Q: What does r2SCAN give for trigonal B6AsN4 [P-3]?
A: The formation energy is -0.92 eV per atom.

Q: What does HSE06 with spin-orbit coupling where it matters, averaged at 300 K, over all directions give for monoclinic RaAgAuGeS4 [P2_1]?
A: The mean hole mass in HSE06 is 0.59 mₑ.

Q: What does learned potential, on a structure that it relaxed and DFT didn't give for a (001)-oriented tetragonal Re5GeB2 surface [I4/mcm] (slab: large)?
A: The adsorption energy of COOH by a learned potential, on a structure that it relaxed and DFT didn't is -1.37 eV, the adsorption energy of HCOO by a learned potential, on a structure that it relaxed and DFT didn't is -1.77 eV and the adsorption energy of COOH less that of HCOO by a learned potential, on a structure that it relaxed and DFT didn't is 0.40 eV.

Q: What does r²SCAN+rVV10 give for Cs2Rb2CaIn2As4 [Pccm]?
A: The shear modulus is 8 GPa and the Young's modulus is 20 GPa.